Formula  Space group  System  Method  Remark  Result
product complex of the gas-phase ligand exchange Ru(Me-amd)2(CO)2 + SiH(CH3)3 → RuH(Me-amd)(CO)2 + Si(CH3)3(N(C(CH3)(NCH3))(CH3))  -  singlet; Me-amd: N,N'-dimethylacetamidinate  ωB97X-D3(BJ)  -  r(Si–N) for the bond made in the reaction 1.77 Å; Mayer bond order (MBO) of the Si–N bond created during the reaction 0.92
migration of the complex of substitutional Zn and a vacancy on Ru sites along the Σ3 (112) symmetric tilt grain boundary about [1-10] in CsCl-structured RuAl  -  -  RPBE  not checked against measurements  defect segregation energy with respect to bulk RuAl (negative = bound) -0.65 eV
β-Si3N4(0001) with 6.0 NH2 and 6.0 NH per nm²  -  etch step (*N)2(*NH)SiF + HF(g) + MeOH(g) → (*N)2SiF2···*NH2 + CH3OH(g) (HF adding across the Si-N back bond (to *NH), with MeOH as the proton's relay), 1.50 nm² cell  HSE06-D3(BJ)//r²SCAN+rVV10  r2SCAN+rVV10 missed its lab check on barriers; a higher saddle may lie on the way  activation barrier relative to the adsorbed reactants 1.41 eV; transition state energy ETS referenced to the free reactants 0.00 eV; backward activation energy Ea,b (adsorbed products as reference) 0.38 eV; effective activation energy Ea,eff (largest rise from any state to any subsequent state, desorption included) 1.65 eV
hafnon (hafnium orthosilicate)  -  pair made of a titanium-for-hafnium substitution and a phosphorus-for-silicon substitution, charge -2, C1 symmetry, atom: the defect's P, with 3 O and 1 Si as neighbours  HSE06 at r²SCAN's lattice  -  Einstein frequency along the stiffest axis (all other atoms fixed) 696 cm^-1
GaN (P63mc) with Cl on 2.78% of the N sites (1.2×10²¹ cm⁻³)  -  periodic array of neutral dopants, at the undoped r2SCAN lattice, no spin-orbit coupling  LAK on r²SCAN geometries  the same calculation in HSE06 missed its lab check  theoretical band gap change of the undoped host at the same electron concentration in a jellium background -0.045 eV; blue shift of the absorption edge of the undoped host at the same electron concentration in jellium 2.027 eV; electron optical effective mass (undoped host, same electron concentration, jellium background) 0.596 m0; unscreened plasma frequency of the undoped host with the same number of electrons in a jellium background 2.38 eV
Be/Sn co-substituted GaN in the layered hexagonal phase, kept flat, with cation-site fractions of 4.17% and 4.17%, respectively  -  fully relaxed, single Ga44Be2Sn2N48 SQS  DFT-LDA  not checked against measurements  ΔE relative to wurtzite 463.0 meV per formula unit
Si(CH3)3(N(C(CH3)(NCH3))(CH3))* → Me-amd* + Si(CH3)3* on Ni(111)  -  Me-amd: N,N'-dimethylacetamidinate  harmonic transition-state theory on RPBE//rev-vdW-DF2  -  log10 of the reverse rate constant in s⁻¹ at 300 °C, per site at unit coverages -7.3; log₁₀ of the surface reaction probability per collision from the gas phase at 300 °C -27.3
wurtzite zinc(II) oxide  P6_3mc, #186  pair made of a sodium-for-zinc substitution and a copper-for-zinc substitution, charge -1, spin 1/2, about Cs symmetry, nucleus: Zn with 4 O at 1.95 to 1.98 Å, 3.25 Å from the atom with the most spin, mean of 2 alike  HSE06 hybrid DFT  the isotropic part lacks core polarization  principal component of A(⁶⁷Zn) with the smallest absolute value -1.13 MHz; principal component of A(⁶⁷Zn) with the second-largest absolute value -1.40 MHz; zinc-67 hyperfine interaction along the principal axis of strongest coupling -1.46 MHz
unsupported 6-cation-layer (100) slab cleaved from ferroelectric o-HfO2 (Pca21)  -  c as the polar axis, uptake of 1 H2O per surface in a 25 Å² cell  one-shot HSE06 on r²SCAN+rVV10 orbitals and geometries  the same calculation in r2SCAN+rVV10 missed its lab check; the bare film is only metastable  [E(slab + n H2O) − E(bare slab) − n E(H2O)]/n -1.748 eV
alpha-aluminum oxide  R-3c, #167  pair made of a gallium-for-aluminum substitution and a carbon-for-oxygen substitution, most stable configuration of each charge state  r2SCAN meta-GGA  not checked against measurements  trap level Et − Ev (2-/-) 4.58 eV; ∂(ε(-1/-2) − E_VBM)/∂P 32 meV/GPa; rate of change with pressure of EC − ET for the (-1/-2) level 18 meV/GPa
SiHCl3* → SiHCl2* + Cl* elementary reaction on Si-terminated CoSi2 ((111) facet) with 4.0 cyclopentadienyl groups per nm² preadsorbed  -  1.49 nm² surface supercell  RPBE//rev-vdW-DF2  the layer has a lower arrangement that the search missed; the barrier may be too low, as DFT didn't follow the whole path; the reactant is unbound in this method, so this means little  forward activation barrier from the adsorbed reactant 2.31 eV
amorphous In-Ga-Zn oxide (In:Ga:Zn = 2:1:2)  -  O atom (bonded to 1 In, 1 Ga and 1 Zn; 3.33 Å from the defect) at interstitial H (charge -1; as H on metal; nearest metals Zn at 1.6 Å, Ga at 1.8 Å, In at 2.8 Å, In at 3.1 Å and In at 3.3 Å)  r2SCAN meta-GGA  not checked against measurements; a learned potential made the glass; usually not the lowest form at this charge; without the cell's charged background, about 0.2 eV higher per unit of positive charge; with the core hole its sign may differ  ΔEB(O 1s, initial state) with respect to the pristine-film O average 0.18 eV; O 1s BE shift (initial state only, same atom, defective minus pristine) 0.10 eV
thermal ALD of Ru on Ru(10-15) using Ru(chd)(CO)3 and HCOOH  -  doses: 10 Pa for 2 s then 100 Pa for 10 s, with 5 s purges, chd: 1,3-cyclohexadiene  a mean-field microkinetic model on r²SCAN+rVV10//rev-vdW-DF2 (worse than guessing on published processes)  this model missed its lab check; every site acts as a step edge in the model; the precursor already loosens a ligand as it lands; the model has no sink for the precursor's carbon, so any that stays limits growth; self-limited growth  net Ru growth per cycle at 100 °C 1.3 atoms/nm²
amorphous indium gallium zinc oxide with an atomic ratio of In:Ga:Zn = 5:1:3  -  O atom (bonded to 2 In and 2 Zn; 3.72 Å from the defect) at an O vacancy holding one H (charge +1; as H on metal; the missing O was bonded to 2 In and 2 Zn; nearest metals Zn at 1.9 Å, Zn at 2.0 Å, In at 2.2 Å, In at 2.4 Å and Ga at 3.3 Å)  r2SCAN meta-GGA  not checked against measurements; a learned potential made the glass; without the cell's charged background, about 0.2 eV higher per unit of positive charge; with the core hole its sign may differ  ΔEB(O 1s, initial state) with respect to the pristine-film O average 0.14 eV; O 1s BE shift (initial state only, same atom, defective minus pristine) -0.08 eV
transition state for diffusion of H into the N-terminated ε-TaN(10-11) surface  -  hydrogen coverage 1.2 nm⁻², connecting the most favorable sites on the surface and at most 2.15 Å beneath it  rev-vdW-DF2  -  height of H relative to the top atomic plane of the clean surface -1.10 Å; nearest-neighbor H–Ta distance 1.85 Å; nearest-neighbor H–N distance 2.17 Å; Bader charge on H -0.55 e
Si2H6 adsorbed on Si-terminated MnP-type RhSi(011) (axes b < a < c) precovered with 4.4 CH2CHCH2 per nm²  -  1.58 nm² cell  RPBE//rev-vdW-DF2  the same calculation in rev-vdW-DF2 missed its lab check on clean surfaces; an adsorbed state may be short-lived; it binds differently on the clean surface  change in adsorption energy relative to the clean surface (positive = weaker binding) 0.09 eV